| Formula | Symmetry | Case | Theory | Remark | Result |
|---|---|---|---|---|---|
| β-gallium oxide | - | vacancy-H pair (V_Ga–H_i), on Ga bonded to 4 O at 1.84 Å on average, magnetization 2 μB per cell at charge +2 and 1 μB per cell at charge +1 | DFT-r2SCAN | the same atoms are lower as another defect; one vibration describes it poorly; such values missed their lab check | effective phonon energy ħΩ in charge state +2, along the +2/+1 configuration coordinate 19 meV; Huang–Rhys factor S for relaxation in charge state +1 from the geometry of charge state +2 73; effective phonon energy ħΩ in charge state +1, along the +2/+1 configuration coordinate 28 meV |
| IGZO | P2/m | Al-vacancy pair (Al_Ga–V_Zn), no cation disorder, net spin moment 0 μB in charge state 0 and 1 μB in charge state -1, charge state 0 being a metastable configuration | DFT-r2SCAN | one charge is never the lowest (negative U); may be a broken-symmetry spin state; such values missed their lab check | effective phonon energy ħΩ in charge state 0, along the 0/-1 configuration coordinate 24 meV; Franck–Condon relaxation energy in charge state -1 after a vertical transition from charge state 0 0.34 eV; Huang–Rhys factor S for relaxation in charge state -1 from the geometry of charge state 0 6.3; effective phonon energy ħΩ in charge state -1, along the 0/-1 configuration coordinate 30 meV; PL FWHM (0 K, electron capture, initial charge 0) 0.34 eV |
| monoclinic hafnium oxide | - | Ba-Ta pair (Ba_Hf–Ta_Hf), net magnetization 1 μB (q = +2), 0 μB (q = +1) | DFT-HSE06 | such values missed their lab check | effective phonon energy ħΩ in charge state +2, along the +2/+1 configuration coordinate 25 meV; Franck–Condon relaxation energy in charge state +1 after a vertical transition from charge state +2 1.52 eV; Huang–Rhys factor S for relaxation in charge state +1 from the geometry of charge state +2 46; effective phonon energy ħΩ in charge state +1, along the +2/+1 configuration coordinate 29 meV; PL FWHM (0 K, electron capture, initial charge +2) 0.59 eV |
| bixbyite indium oxide | Ia-3 | F interstitial defect (F_i), net magnetization 1 μB (q = 0), 0 μB (q = -1) | DFT-r2SCAN | one vibration describes it poorly; such values missed their lab check | effective phonon energy ħΩ in charge state 0, along the 0/-1 configuration coordinate 17 meV; Huang–Rhys factor S for relaxation in charge state -1 from the geometry of charge state 0 53; effective phonon energy ħΩ in charge state -1, along the 0/-1 configuration coordinate 26 meV |